Calculated properties

Rh(111) with no preadsorbed species, band of the rock of CH3 bonded to two Rh (the lower in wavenumber of 2 such; one mode per cell) at the reacting site before the step Me* + H* → CH4 (earlier: CH4 dissociates at a bond to H), lateral cell size 1.0 nm²
functional: rev-vdW-DF2
remark: such values missed their lab check in r2SCAN+rVV10
harmonic wavenumber: 609 cm-1

ferroelectric orthorhombic (Pca2_1) ZrO2(111) sandwiched between short-circuited Cr(111) electrodes, 6 cation layers thick, bcc Cr strained to match the film, single domain with abrupt interfaces, polarization relative to cubic fluorite
functional: PBEsol with a finer k-mesh on r2SCAN+rVV10 geometries
remark: the same calculation in r2SCAN+rVV10 missed its lab check; the electrode is strained by up to 6.5%; an electrode reconstructed; sensitive to spin; includes any change in the interface's bonding
change in the electron barrier on polarization switching (pointing away from the electrode minus toward it): -0.32 eV